First-principles data

Within r2SCAN meta-GGA, Mg$_{2}$NiIrGe$_{2}$ (space group No. 72) is found to have a principal EFG component V$_{zz}$ at the Ir site of -5.37 ×10²¹ V/m², a quadrupole asymmetry parameter for iridium of 0.73, a modulus of the iridium nuclear quadrupole coupling e²Qq/h of 106 MHz and a highest Ir NQR frequency of 57.5 MHz.
MgGaAlTe$_{3}$Se (space group No. 1) was studied in r²SCAN+rVV10, where its 1D u$_{rms}$(Mg) at 298 K equals 0.130 Å, its 1D u$_{rms}$(Ga) at 298 K equals 0.114 Å, its 1D u$_{rms}$(Al) at 298 K equals 0.117 Å, its 1D u$_{rms}$(Te) at 298 K equals 0.115 Å and its 1D u$_{rms}$(Se) at 298 K equals 0.116 Å.
Within r2SCAN meta-GGA, La$_{2}$Au$_{2}$Sn (space group No. 127) is found to have a modulus of the gold nuclear quadrupole coupling e²Qq/h of 284 MHz and a highest Au NQR frequency of 145 MHz.
The 197Au Mössbauer effect in CaMg$_{2}$Au$_{2}$Al$_{2}$ (space group No. 166) was studied in r2SCAN meta-GGA, where its Au Mössbauer ΔE$_{Q}$ equals 1.93 mm/s, its principal EFG component V$_{zz}$ at the Au site equals 18.2 ×10²¹ V/m² and its quadrupole asymmetry parameter for gold equals 0.00.
Within HSE06+SOC, hole transport in Cs$_{2}$S$_{2}$O$_{8}$ (space group No. 14) (remark: The holes are so heavy that they may hop rather than move in bands, which the calculation assumes) is found to have a 900 K Seebeck coefficient when doped to 1e+18 carriers per cubic centimeter of 870 uV/K, a 900 K Seebeck coefficient when doped to 1e+19 carriers per cubic centimeter of 671 uV/K, a 900 K Seebeck coefficient when doped to 1e+20 carriers per cubic centimeter of 472 uV/K and a 900 K Seebeck coefficient when doped to 1e+21 carriers per cubic centimeter of 272 uV/K.
Within HSE06+SOC, electrons in Ba3Sc2O5F2 (space group I4/mmm) is found to have a (S²σ/τ)_max at T = 300 K subject to abs(S) ≥ 100 μV/K of 5.2 ×10¹⁰ W/(m K² s).
Rb$_{4}$KMg$_{3}$F$_{12}$ (space group No. 229) was studied in r2SCAN meta-GGA, where its spin-wave stiffness equals 369 meV Å² and its exchange stiffness constant A$_{ex}$ equals 0.48 pJ/m.
Within r2SCAN meta-GGA, SrIr$_{2}$Zn$_{5}$ (space group No. 71) is found to have a principal EFG component V$_{zz}$ at the Ir site of 6.15 ×10²¹ V/m² and a quadrupole asymmetry parameter for iridium of 0.51.
Hf$_{6}$Pt$_{7}$Al$_{16}$ (space group No. 225) was studied in r2SCAN meta-GGA, where its principal EFG component V$_{zz}$ at the Hf site equals 9.97 ×10²¹ V/m², its modulus of the hafnium nuclear quadrupole coupling e²Qq/h equals 812 MHz and its highest Hf NQR frequency equals 174 MHz.
Within r²SCAN+SOC, electrons in the conduction band of ZrGeTe (space group No. 129) (remark: The undoped crystal's own electrons and holes change the coefficient by 10 μV/K or more up to 10²¹ per cm³ at 300 K, up to 10²¹ at 600 K and up to 10²¹ at 900 K, and the second set's often at heavier doping and lower temperature too. Those values, of which some even have their sign reversed, hang on the overlap, and on giving electrons and holes the same relaxation time. r2SCAN can close a real gap. HSE06 gives these bands no gap) is found to have a 600 K Seebeck coefficient when doped to 1e+18 carriers per cubic centimeter of -1 uV/K, a 600 K Seebeck coefficient when doped to 1e+19 carriers per cubic centimeter of -1 uV/K and a 600 K Seebeck coefficient when doped to 1e+20 carriers per cubic centimeter of -1 uV/K.
Within r²SCAN+SOC, MnTeSe$_{4}$ (space group No. 12) is found to have a magnetocrystalline anisotropy energy per unit volume of 0.65 MJ/m³, an anisotropy energy E$_{ani}$ of 0.59 meV per magnetic atom, a magnetic anisotropy field H$_{K}$ of 6.7 T, a magnetic hardness parameter √(K/(μ₀M_s²)) of 3.72 and a theoretical (BH)_max of 12 kJ/m³.
Within r²SCAN+rVV10, Cs$_{6}$Br$_{5}$ (space group No. 12) is found to have a cell volume per atom of 52 Å³/atom.
Pt$_{4}$B$_{3}$ (space group No. 15) was studied in r2SCAN meta-GGA, where its width of the hyperbolic frequency range equals 0.00 eV.
Within r2SCAN meta-GGA, the 193Ir Mössbauer effect in ZnCrIrO$_{6}$ (space group No. 102) is found to have an Ir Mössbauer ΔE$_{Q}$ of -2.85 mm/s, a principal EFG component V$_{zz}$ at the Ir site of -18.4 ×10²¹ V/m² and a quadrupole asymmetry parameter for iridium of 0.10.
Within GW (G0W0 from r²SCAN), MgZn4O5 (space group P3m1) is found to have a calculated electronic band gap of 3.4 eV. Experiment gives Zn0.8Mg0.2O (alloy, wurtzite, P63mc) an optical gap of 3.75 eV (film, 300 K, nominal composition, Mg fraction 0.1725 by EDX, Tauc plot of absorption).
Within HSE06 hybrid DFT, a C atom occupying a N lattice site (CN) in zinc-blende AlN is found to have a charge-state transition level (3+/+) referenced to the VBM of 0.16 eV and a charge-state transition level (3+/+) under the CBM of 4.39 eV.
Ca$_{10}$Bi$_{3}$Sb$_{3}$ (space group No. 189) was studied in r²SCAN+rVV10, where its interstitial electron count per f.u. equals 0.42.
MgVF5 (space group C2/c) was studied in r²SCAN+U (remark: elastically unstable), where its second-order elastic constant C$_{44}$ equals -34.3 GPa and its second-order elastic constant C$_{66}$ equals 7.1 GPa.
A Cl atom occupying an O lattice site (ClO) in BaIn$_{2}$O$_{4}$ (space group No. 14) (4e (0.09, 0.69, 0.45), under optimal growth conditions for forming this defect) was studied in r²SCAN with HSE06 band edges (remark: further charges may be stable), where its formation energy (charge +1, Fermi level at VBM) equals -0.68 eV.
The 193Ir Mössbauer effect in SrCoIrP$_{2}$ (space group No. 119) was studied in r2SCAN meta-GGA, where its Ir Mössbauer ΔE$_{Q}$ equals 0.74 mm/s, its principal EFG component V$_{zz}$ at the Ir site equals 4.77 ×10²¹ V/m² and its quadrupole asymmetry parameter for iridium equals 0.00.
Within HSE06+SOC, TiPtSi (space group No. 216) is found to have a relaxation-time-normalized electrical conductivity of the undoped crystal at 900 K of 0.00096 ×10¹⁸ per Ω m s.
Within r²SCAN+SOC, electrons in the conduction band of Sr$_{5}$Nb$_{4}$O$_{15}$ (space group No. 165) is found to have a peak thermoelectric power factor per relaxation time at 300 K of 21 ×10¹⁰ W/(m K² s), a peak thermoelectric power factor per relaxation time at 600 K of 38 ×10¹⁰ W/(m K² s) and a peak thermoelectric power factor per relaxation time at 900 K of 49 ×10¹⁰ W/(m K² s).
Within r²SCAN+SOC, MnPd$_{4}$Au$_{3}$ (space group No. 139) is found to have an anisotropy energy E$_{ani}$ of -0.17 meV per magnetic atom.
Within r²SCAN+SOC, Sr$_{2}$CrSbO$_{6}$ (space group No. 87) is found to have a magnetocrystalline anisotropy energy per unit volume of -0.019 MJ/m³ and an anisotropy energy E$_{ani}$ of -0.015 meV per magnetic atom.
orthorhombic LaFeO$_{3}$ was studied in r²SCAN+SOC, where its magnetocrystalline anisotropy energy per unit volume equals 0.056 MJ/m³ and its anisotropy energy E$_{ani}$ equals 0.021 meV per magnetic atom.
Within r2SCAN meta-GGA, LaAuOTe (space group No. 67) is found to have a modulus of the gold nuclear quadrupole coupling e²Qq/h of 370 MHz and a highest Au NQR frequency of 189 MHz.
Within r²SCAN+rVV10 shifted to the HSE06 gap, C$_{7}$H$_{7}$N$_{3}$O$_{2}$ (space group No. 7) is found to have an ideal solar cell efficiency for a 0.5 μm thick absorber with direct absorption only of 14.8 %.
Na$_{2}$MgPaSe$_{4}$ (space group No. 10) was studied in r²SCAN+rVV10, where its magnetic moment equals 0.0 μ_B/atom.
VRh$_{3}$Al$_{2}$ (space group No. 123) was studied in r²SCAN+SOC, where its magnetocrystalline anisotropy energy per unit volume equals 0.16 MJ/m³ and its anisotropy energy E$_{ani}$ equals 0.078 meV per magnetic atom.
Hole transport in 33R-SiC was studied in HSE06+SOC, where its 900 K Seebeck coefficient when doped to 1e+18 carriers per cubic centimeter equals 739 uV/K, its 900 K Seebeck coefficient when doped to 1e+19 carriers per cubic centimeter equals 541 uV/K, its 900 K Seebeck coefficient when doped to 1e+20 carriers per cubic centimeter equals 344 uV/K and its 900 K Seebeck coefficient when doped to 1e+21 carriers per cubic centimeter equals 157 uV/K.
Within r²SCAN+rVV10, Ir$_{3}$AuBi$_{8}$ (space group No. 148) is found to have a principal EFG component V$_{zz}$ at the Ir site of -5.95 ×10²¹ V/m², a quadrupole asymmetry parameter for iridium of 0.99, a modulus of the iridium nuclear quadrupole coupling e²Qq/h of 117 MHz, a highest Ir NQR frequency of 67.5 MHz, a principal EFG component V$_{zz}$ at the Au site of 15.2 ×10²¹ V/m² and a quadrupole asymmetry parameter for gold of 0.00.
A Cu atom occupying a Ba lattice site (CuBa) in tetragonal BaTiO$_{3}$ (space group No. 99) was studied in DD-RSH-CAM (remark: By its imaginary polar vibration the perfect crystal would distort at 0 K, and these numbers are for the undistorted form; this method failed its lab check on such levels), where its charge-state transition level (0/-) referenced to the VBM equals 3.91 eV and its charge-state transition level (0/-) under the CBM equals 0.43 eV.